Computed values

Compound & Symmetry & Case & Theory & Remark & Result \\
\hline
WC-type TaN & - & substitutional W impurity at the Ta site (WTa) & r2SCAN meta-GGA & a doubtful electronic state; not checked against measurements & V$_{rel}$ -1.6 Å³; biaxial strain coefficient of the formation energy, (001) plane, tensile strain positive 59 meV/%; slope of defect formation energy vs. axial tensile strain, uniaxial stress in the [100] direction 21 meV/% \\
InGaZnO4 & P2/m & Ag on Ga's site, with its cations ordered, in its lowest form at each charge & HSEsol & not checked against measurements & (0/+) charge transition level above the VBM 0.24 eV; ∂(ε(+1/0) − E$_{VBM}$)/∂P -10 meV/GPa; pressure coefficient of the (+1/0) transition level relative to the conduction band, as depth below the CBM 33 meV/GPa \\
hydroxylated (001) face of anatase-phase TiO$_{2}$ bearing 4.7 terminal OH groups per square nanometer & - & surface Ti atom (bonded to 6 O; 1.5 Å below the adsorbate-free surface's top heavy atom) beside the adsorbed product of the step O-H* + TiCl4 → O-TiCl3* + HCl, coverage 0.78 per nm² & r2SCAN+rVV10 & the real surface's full reconstruction is left out; the product may have lower forms & distance from Ti to its nearest bonded O neighbour 1.74 Å; longest Ti–O bond length 2.60 Å \\
pristine Rh(111) & - & surface Rh atom (bonded to H and 9 Rh, and to S of the adsorbate; 0.1 Å above the adsorbate-free surface's top heavy atom) beside reacted EtSH (split into C2H5S (on Rh) and H (on Rh)), coverage 1.01 per nm² & r2SCAN on r2SCAN+rVV10 geometries & other products may be lower & ground-state partial charge on Rh from Bader analysis 0.06 e; Bader charge of Rh with the core hole (hole charge included) -0.06 e \\